Simulation summary

| Crystal | Symmetry | Case | Theory | Remark | Result |
|---|---|---|---|---|---|
| a free-standing (011) film of 8 cation layers cut from polar orthorhombic (Pca21) HfO2 | - | polar axis c, with 2 H2O taken up on each face and 1 × (H⁺ taken off on the positive face and H⁺ added on the negative face) per 37 Å² cell | r²SCAN+rVV10 | not checked against measurements | mean bond length of oxygen with 3 cation neighbours on the positively polarised face 2.10 Å; avg. Bader charge of O (CN = 3, +P surface) -1.30 e; mean bond distance of OH with 1 neighboring cation at the surface with positive polarization charge 1.95 Å; mean q<sub>Bader</sub> of OH bound to 1 cation (P+ surface) -0.64 e; mean bond length ⟨d⟩ between OH and its 2 cation neighbours on the face with positive bound charge 2.16 Å; average net Bader charge of 2-fold cation-coordinated OH at the positive polar surface -0.69 e |
| (2×2)-O_fcc/Ir(111) at θ_O = 0.25 | - | C atom (in C6H15O3Si; bonded to 3 H and C; 5.3 Å above the adsorbate-free surface's top heavy atom; one of 2 alike) of reacted Si(OEt)4 (split into C6H15O3Si (on Ir and O) and C2H5O (on Ir)), adsorbed at an areal density of 0.98/nm² | r²SCAN on r²SCAN+rVV10 geometries | other products may be lower | ground-state Bader charge of C -0.02 e; CLS_max − CLS_min for C 1s over like atoms (initial state) 0.15 eV |
| B3-type Al<sub>0.75</sub>Sc<sub>0.25</sub>N with La at 16.7% cation-site occupancy | - | σ = 0, single SQS configuration, Al<sub>28</sub>Sc<sub>12</sub>La<sub>8</sub>N<sub>48</sub> | DFT (r2SCAN) | not checked against measurements | energy relative to the wurtzite phase 80.8 meV per formula unit |
| the gas-phase ion-pair formation e⁻ + SnMe(SiH3) → SnMe⁺ + SiH3⁻ + e⁻ | - | - | ωB97M-V//ωB97X-D3(BJ) | not checked against measurements | thermodynamic threshold energy at 0 K 7.48 eV |
| diamond cubic Si | Fd-3m | Zn on Si's site next to interstitial Li, charge -1, atom: Si with 3 Si at 2.34 to 2.37 Å, 1 Zn at 2.40 Å and 1 Li at 2.63 Å, 2.4 Å from the defect | PBEsol ΔSCF on r²SCAN geometries | such values missed their lab check; one k-point can split like atoms by about 0.3 eV; the frozen core may make Si's shifts 10 to 20% too large | Si 2p core-level shift relative to the perfect crystal -0.75 eV |
| InGaZnO4 | P2/m | Zn on Ga's site next to a vacancy of O, with its cations ordered, on the O site with 2 Ga + 2 Zn neighbours at a mean 1.99 Å, net spin 1 μB at charge 0 and 0 μB at charge -1 | DD-r²SCAN | one charge is never the lowest (negative U) | generalized coordinate change ΔQ, charge states 0/-1 4.67 amu^½ Å; maximum ionic displacement between the 0 and -1 charge states 0.30 Å |
| orthorhombic Ba<sub>7</sub>Al<sub>4</sub>Ge<sub>9</sub> (barium aluminum germanide) | Fmm2, orthorhombic | r2SCAN-relaxed structure, c < a < b | DFT (r2SCAN) | - | ballistic-limit conductance per cross-sectional area, current crossing the (001) plane 0.180 ×10¹⁵ S/m²; ballistic-limit conductance per cross-sectional area, current crossing the (100) plane 0.0726 ×10¹⁵ S/m²; ballistic-limit conductance per cross-sectional area, current crossing the (010) plane 0.0811 ×10¹⁵ S/m²; ballistic-limit conductance per cross-sectional area, current crossing the (110) plane 0.0776 ×10¹⁵ S/m²; ballistic-limit conductance per cross-sectional area, current crossing the (101) plane 0.148 ×10¹⁵ S/m²; ballistic-limit conductance per cross-sectional area, current crossing the (011) plane 0.173 ×10¹⁵ S/m² |
| hydrogenated amorphous silicon, with 10% H (modelled as H12Si108) | - | reaction Si-H + H2O → Si-OH + H2 of one molecule with one Si-H bond, at one 1.5 Å bond picked for a low product, with the attacked Si bonded to 1 H and 3 Si, and the leaving H to 1 Si | transition-state theory on r²SCAN+rVV10 | not checked against measurements; a learned potential made the glass; no tunnelling or back reaction | log10 prefactor (s⁻¹, incl. ZPE term, 25 °C) 13.5; lg k at 400 °C (rate constant k in s⁻¹, reactant molecule already beside the bond) 1.7; log10 prefactor (s⁻¹, incl. ZPE term, 400 °C) 12.2; lg k at 900 °C (rate constant k in s⁻¹, reactant molecule already beside the bond) 5.7; log10 prefactor (s⁻¹, incl. ZPE term, 900 °C) 11.7 |